Calculated properties

compound & symmetry & case & method & remark & A_iso(¹⁷⁷Hf) [MHz] & ¹⁷⁷Hf dipolar HFC A_dip (A∥ = A_iso + 2A_dip) [MHz] \\
\hline
monoclinic HfO2 & P21/c & Lu on Hf's site next to Ta on Hf's site, charge -1, spin 1/2, about C1 symmetry, nucleus: Hf with 7 O at 2.01 to 2.27 Å, 3.39 Å from the atom with the most spin & DD-PBE0 on HSE06 geometries & hardly checked against measurements for such a metal; the isotropic part lacks core polarization & 4.64 & 0.60 \\